GeTi3O8 (No. 115) by DFT-PBEsol => volume 11.2 Å³/atom
GeSSe, two-dimensional crystal, on the lattice of SnSSe by HSE06@PBE (remark: doubtful) => ionization energy 6.71 eV